Computed values

## Sn3C5 (space group P-43m)
PET-OMat-S (machine-learned potential) results
remark: without LO-TO splitting
highest Γ-point phonon frequency: 710 cm-1